First-principles data

Within RPBE ΔSCF on r2SCAN+rVV10 geometries, a surface Ru atom (bonded to H and 9 Ru; level with the adsorbate-free surface's top heavy atom; one of 3 alike) beside intact adsorbed Hf(OtBu)4 on pristine Ru(0001) (θ = 0.63 nm⁻²) (remark: its lab check passed, but had no case like this) is found to have a Ru 3d5/2 binding energy (referenced to the Fermi level, calibrated to one measured line) of 279.63 eV and a ΔE_B(Ru 3d5/2) relative to the substrate line of -0.37 eV.

A Ru atom (bonded to 8 C) of intact adsorbed RuCpEt(CO)2 on OH-terminated m-HfO₂(-111) (terminal OH: 2.3 nm⁻², bridging OH: 2.3 nm⁻²) (θ = 0.76 nm⁻²) was studied in PBEsol ΔSCF on r2SCAN+rVV10 geometries (remark: its lab check passed, but had no case like this; its calibration, in a metal, may not carry over; less sure for a transition metal in a compound), where its BE(Ru 3d5/2) relative to E_vac of the surface prior to adsorption (single-line experimental calibration) equals 287.01 eV.

A Ru atom (bonded to 4 O, and to O of the surface) of intact adsorbed RuO4 on bare hexagonal La2O3(0001) (coverage 0.83 per nm²) was studied in HSE06 ΔSCF on r2SCAN+rVV10 geometries (remark: its lab check passed, but had no case like this; its calibration, in a metal, may not carry over; a little less sure, as it converged slowly; functionals disagree widely; less sure for a transition metal in a compound), where its BE(Ru 3d5/2) relative to E_vac of the surface prior to adsorption (single-line experimental calibration) equals 292.21 eV.